ThSnF8 in Pmm2 was studied in HSE06, where its calculated least direct gap equals 5.53 eV. Within HSE06, Mg3Cu2S4 in R-3m, no. 166 is found to have a calculated least direct gap of 2.86 eV.